Computed values

* Si(110), with one H on each top Si atom, after adsorbing 4.8 HCl per nm², removal of one surface atom as SiCl2(g), 1.25 nm² cell: HSE06//r2SCAN+rVV10 (remark: not checked against measurements; a rebuilt layer, which a real surface needn't reach; an upper bound) lowest-energy removal cost among the sites examined, any ligands taken off the surface 1.33 eV